Calculated properties

Compound; Symmetry; Method; Lowest optical phonon frequency at Γ (imaginary shown as negative) [cm^-1]
VMnRuCo; F-43m; DFT (PBEsol); 201.8